Simulation summary

Al(N(CH3)2)2* + Ti(CH3)Cl3* → Al(N(CH3)2)2Cl* + Ti(CH3)Cl2* on the Al-terminated Al3Ti(110) surface
functional: rev-vdW-DF2
TS Ti···Cl distance (bond cleavage): 2.50 Å
transition-state Al–Cl distance for the bond being formed: 3.02 Å
absolute value of the transition-state imaginary frequency, frozen slab: 55 1/cm
E_ZPE(TS) − E_ZPE(IS): 0.00 eV